First-principles data

- In-Ga-Zn oxide (amorphous, 1:3:2 metal atomic ratio), In atom (bonded to 4 O and 1 H; to 5 O without the defect; 1.96 Å from the defect) at interstitial H (charge -1; as H on metal; nearest metals Zn at 1.8 Å, In at 2.0 Å, Zn at 2.0 Å, Ga at 3.1 Å and Zn at 3.6 Å): LAK on r2SCAN geometries (remark: such values missed their lab check, which had only other elements; a learned potential made the glass; usually not the lowest form at this charge; includes a lasting rearrangement of the glass) ¹¹⁵In quadrupolar coupling constant C_Q 282 MHz
- amorphous InGaO_x (In/Ga = 3/1), Ga atom (bonded to 4 O; 3.68 Å from the defect) at an O vacancy holding two H (charge 0; as two H on metals; the missing O was bonded to 3 In and 1 Ga; nearest metals In at 2.1 Å, Ga at 2.2 Å, In at 2.3 Å, In at 2.4 Å and In at 3.3 Å): LAK on r2SCAN geometries (remark: such values missed their lab check; a learned potential made the glass) ⁷¹Ga quadrupolar coupling constant C_Q -15.3 MHz
- amorphous GaZnO_x (Ga/Zn = 5/1), O atom (neighbours Ga at 1.77 Å (which has 4 O), Ga at 1.78 Å (4 O); 2.84 Å from the defect) at an O vacancy (charge +2; the missing O was bonded to 3 Ga; nearest metals Ga at 2.2 Å, Ga at 2.4 Å, Ga at 2.5 Å, Ga at 2.5 Å and Ga at 2.8 Å): r2SCAN ΔSCF (remark: not checked against measurements; a learned potential made the glass; includes a lasting rearrangement of the glass; without the cell's charged background, about 0.2 eV higher per unit of positive charge) XPS chemical shift ΔE$_{b}$ of the O 1s level relative to its mean in the defect-free film -0.61 eV
- MgF$_{2}$(110) slab, ligand transfer F* + Al(C2H5)3 → C2H5* + AlF(C2H5)2, which hands C2H5 to a top Mg atom (originally bonded to 5 F), 1.58 nm² slab cell: r2SCAN+rVV10 (remark: this method missed its lab check on barriers; a higher saddle may lie on the way; a lower path may exist) intrinsic activation energy (relative to the adsorbed reactant) 1.33 eV, energy of the transition state relative to the isolated reactants -0.59 eV, energy barrier of the back reaction from the adsorbed products 0.57 eV, E$_{a}$,overall (largest rise from any state to a later one, incl. desorption) 3.59 eV
- non-crystalline MgSiO$_{3}$, one triplet O2 molecule, at one cell's bottleneck, in a ring of 4 Mg, 2 Si and 6 O atoms, centred 1.98 Å from the nearest atom of the undisturbed glass, closest contact O to Mg 2.11 Å: PBE0-D3(BJ) on r2SCAN+rVV10 geometries (remark: not checked against measurements; a learned potential made the glass; bonds of the glass change; the search can miss sites where the gas takes an electron or reacts; counted from a lower form of the glass; the gas is partly an ion, which semilocal DFT favours) permeation barrier (highest point on the lowest-barrier path through the glass, relative to the free gas) 2.40 eV, diffusion barrier (highest point on the lowest-barrier path through the glass, relative to the lowest-energy site) 2.55 eV
- VSi2 [P6222], interstitial F, most stable site, F next to 1 Si and 2 V, F taken from F2 gas: r2SCAN+rVV10 on rescaled r2SCAN geometries (remark: not checked against measurements) energy of solution ΔE$_{sol}$ (ZPE not included) 1.33 eV, ΔE$_{sol}$ (with r2SCAN ZPE correction) 1.38 eV
- GaSb, Ga$_{Sb}$–H$_{i}$ pair, charge -1, atom: Ga with 1 H at 1.71 Å and 3 Ga at 2.42 Å, part of the defect: r2SCAN ΔSCF (remark: such values missed their lab check, which had only other elements; one k-point can split like atoms by about 0.3 eV) Ga 2p core-level shift (CLS) referenced to the ideal bulk crystal -1.02 eV, initial-state component of the gallium 2p XPS chemical shift, referenced to the defect-free host -0.95 eV, ΔE$_{B}$(Ga 2p) due to final-state effects (vs. the pristine host) -0.07 eV
- non-crystalline ZnSnO$_{3}$, reaction Sn-O + NH3 → Sn-NH2 + H-O of one molecule with one Sn-O bond, for cleavage of one typical Sn–O bond of length 2.04 Å, Sn center bound to 6 O, departing O bound to 2 Sn and 1 Zn, angles at O of 127° and 128° to the bond: r2SCAN+rVV10 (remark: barely checked against measurements; a learned potential made the glass; other bonds change too; probably about 0.2 eV too low, to judge by coupled cluster on molecules; the search is unsure in glasses with a metal; includes the molecule's move from another atom, where it may react more easily; a higher saddle may lie on the way) reaction barrier measured from the molecule's most stable state beside the bond 1.19 eV
- pristine Ru(0001) slab, band of the C-C stretch of CH bonded to two C and Ru (mixed with the bend of CH bonded to two C and Ru; the 3rd highest in wavenumber of 3 such; one mode per cell) at the reacting site before the step C5H5* → C5H4* + H* (earlier: Cp is adsorbed alone), 1.0 nm² per periodic cell: PBEsol (remark: not checked against measurements) I$_{IR}$ per cell (E ⊥ surface) 0.0 km/mol
- HfH(NH)* fragmentation step giving HfH* + NH* on a HfN(100) slab with an Hf/N mixed termination: RPBE//rev-vdW-DF2 intrinsic activation energy of the surface step, from the adsorbed reactant 2.40 eV
- beta-Si$_{3}$N$_{4}$, Si$_{N}$–Ti$_{Si}$ pair, charge 0, spin 1/2, on the N site with 3 Si at a mean 1.73 Å, about Cs symmetry, nucleus: Si with 3 N at 1.85 to 1.99 Å, part of the defect, 2.64 Å from the atom with the most spin: HSE06 (remark: the isotropic part lacks core polarization) weakest principal silicon-29 hyperfine coupling 0.47 MHz, ²⁹Si A-tensor principal component of second-largest magnitude 5.56 MHz, largest-magnitude principal component of A(²⁹Si) 6.99 MHz
- clean Si(001)-2×1, band of the twist of SiH2 bonded to C and Si (mixed with the antisymmetric Si-C stretch of C bonded to four Si; one mode per cell) at the reacting site after the step Si2H6(g) → Si2H5* + H* (at the two atoms of one dimer (bare Si and bare C)), 2.4 nm² cell: rev-vdW-DF2 (remark: not checked against measurements; the product may have lower forms) I$_{IR}$ per cell (E ⊥ surface) 1.0 km/mol
- amorphous InZnO_x (In/Zn = 2/1), O atom (bonded to 4 In; 3.80 Å from the defect) at an O vacancy holding one H (charge -1; as H on metal; the missing O was bonded to 2 In and 2 Zn; nearest metals Zn at 1.8 Å, In at 1.8 Å, Zn at 2.3 Å, In at 2.3 Å and Zn at 3.3 Å): r2SCAN (remark: such values missed their lab check; a learned potential made the glass; the structure isn't a minimum in HSE06; it may ionize in a larger cell; metals trap two of the electrons, and in HSE06 such forms are almost never as stable as charge +1) ¹⁷O quadrupole coupling C_Q (eQV_zz/h) -1.70 MHz, quadrupolar asymmetry parameter η$_{Q}$ 0.88
- freestanding ZrO$_{2}$ membrane with (001) faces and 6 cation layers, derived from the polar oIII polymorph (Pca2_1), P ∥ c, 1×2 lateral cell, 2 OH⁻ on the positive end and 2 H⁺ on the negative end, 1 Zr replaced by Al and 1 O replaced by F per 53 Å² cell, dopants in cation layer 1 counted from the negative face: r2SCAN+rVV10 (remark: not checked against measurements) shortest interatomic distance between Al and F 3.73 Å, mean Δ(bond vector) far from dopants 0.01 Å
- sapphire (Al$_{2}$O$_{3}$), N$_{O}$–V$_{O}$ pair, spin state with total moment 0 μB for defect charge +3 and 1 μB for defect charge +2, metastable form of the defect at charge +3: HISS (remark: a lower electronic state was found; such values missed their lab check) vertical photoluminescence energy for electron capture at charge +3 3.31 eV, vertical excitation energy from the VBM to the defect level, initial charge state +3 6.14 eV
- protonolysis reaction In(CH$_{3}$)$_{3}$(g) + HBr(g) → In(CH$_{3}$)$_{2}$Br(g) + CH$_{4}$(g): r2SCAN-D4//ωB97X-D3(BJ) enthalpy change from reactants to products at 298 K -186.5 kJ mol⁻¹